Computed values

Al(CH<sub>3</sub>)<sub>3</sub> adsorbed on the Ru(0001) surface was studied in rev-vdW-DF2 (remark: some starts fell apart, so it may be short-lived), where its shortest bond from adsorbate Al to surface Ru equals 2.53 Å, its shortest bond from adsorbate C to surface Ru equals 2.49 Å and its Al-C bond length within the adsorbate equals 2.03 Å.